Computed values

Calculations on L21 MnFe2Ga with rSCAN (remark: not the ground state) yield a DOS near EF (about ±0.2 eV) of 0.890 states/eV per atom, a ⟨vF⟩ of 2.691 10⁵ m/s, a degree of spin polarisation around EF of -46.65 % and a largest local spin magnetic moment μ_spin of 2.769 μB.

Calculations on ZrRuAu2 (P4/mmm) with DFT-HSE06 yield a DOS near EF (about ±0.2 eV) of 0.154 states/eV per atom and a ⟨vF⟩ of 4.451 10⁵ m/s.

Calculations on Ta3Ru (Fm-3m) (at the lattice parameters of Ta3Nb) with rev-vdW-DF2 yield a DOS near EF (about ±0.2 eV) of 0.709 states/eV per atom and a ⟨vF⟩ of 4.542 10⁵ m/s.

With AM05, we obtain for HfPt2Ag (I4/mmm) a DOS near EF (about ±0.2 eV) of 0.331 states/eV per atom and a ⟨vF⟩ of 6.210 10⁵ m/s.

Calculations on Cr3Si-type Nb3Si (ε_biax = +2% in the (001) plane) with mBEEF yield a DOS near EF (about ±0.2 eV) of 1.243 states/eV per atom, an E_strain of 12.72 meV atom⁻¹ and a mean biaxial stress (tension positive) of 6.440 GPa.

Calculations on Ti2PdIn (P4/mmm) with DFT-r2SCAN yield a DOS near EF (about ±0.2 eV) of 1.029 states/eV per atom and a ⟨vF⟩ of 3.575 10⁵ m/s.

Calculations on alpha-Ti (P63/mmc) (+5.4% shear strain between [0001] and [11-20]) with WC yield a DOS near EF (about ±0.2 eV) of 1.206 states/eV per atom and a ⟨vF⟩ of 2.546 10⁵ m/s.

With vdW-DF3-opt2, we obtain for ScZrRuCu (P4mm) a DOS near EF (about ±0.2 eV) of 0.807 states/eV per atom.

With WC, we obtain for Ca2CdNSb (P4/mmm) a DOS near EF (about ±0.2 eV) of 0.105 states/eV per atom.

With r2SCAN+SOC, we obtain for NiAs-type IrSn a DOS near EF (about ±0.2 eV) of 0.414 states/eV per atom and a ⟨vF⟩ of 7.220 10⁵ m/s.

Calculations on MgCuZnCdSe4 (I-4) (at 2 GPa) with r2SCAN+D4 yield a DOS near EF (about ±0.2 eV) of 0.643 states/eV per atom.

Calculations on CaMg2Ag2 (I4/mmm) (ε_biax = +1% in the (100) plane) with DFT-HSE06 yield a DOS near EF (about ±0.2 eV) of 0.401 states/eV per atom.

Calculations on BaZnCuSi (R3m) with vdW-DF yield a DOS near EF (about ±0.2 eV) of 0.622 states/eV per atom and a ⟨vF⟩ of 4.124 10⁵ m/s.

Calculations on Zr3Ti3Sn2P (P-62m) with r2SCAN+SOC yield a DOS near EF (about ±0.2 eV) of 0.356 states/eV per atom.

Calculations on Zr2S3Te (P3m1) with TPSS yield a DOS near EF (about ±0.2 eV) of 0.241 states/eV per atom.

Calculations on MgPd5 (Cmmm) (at a pressure of 3 GPa) with MS2 yield a DOS near EF (about ±0.2 eV) of 0.946 states/eV per atom.